DFT results

* Ga6N5As [P31m]: SevenNet-0+D3(BJ) (machine-learned potential) lowest optical phonon at the zone centre (negative if imaginary) 93.50 cm⁻¹
* ZnCu6Ni [P4/mmm]: TPSS density of states within about 0.2 eV of the Fermi level 0.347 states/eV per atom
* MgGaNiRu [Pmmm]: HSE06 density of states within about 0.2 eV of the Fermi level 0.265 states/eV per atom, mean Fermi velocity 7.277 10⁵ m/s, shear modulus (Hill average) 90.59 GPa, Young's modulus (Hill average) 228.2 GPa, Poisson's ratio (Hill average) 0.260, longitudinal speed of sound in a polycrystal 5.936 km/s
* In3As2Sb [P3m1]: PBEsol lowest optical phonon at the zone centre (negative if imaginary) 32.07 cm⁻¹, mean lattice thermal conductivity at 300 K 10.12 W/(m K), lattice thermal conductivity across the c axis at 300 K 10.36 W/(m K), lattice thermal conductivity along the c axis at 300 K 9.632 W/(m K), mean lattice thermal conductivity at 300 K with a single isotope of each element 10.14 W/(m K)
* SrSbH [R3m]: B3PW91 calculated band gap 1.32 eV
* ReMo2S5Te [Cm]: r2SCAN-L density of states within about 0.4 eV of the Fermi level 0.337 states/eV per atom
* PtCs2F2Br2 [Pmm2]: PBEsol lowest optical phonon at the zone centre (negative if imaginary) 45.45 cm⁻¹, mean electronic relative permittivity 2.891, long-wavelength refractive index (mean over directions) 1.700
* AuPtY2 [Fm-3m]: LDA formation energy -1.05 eV per atom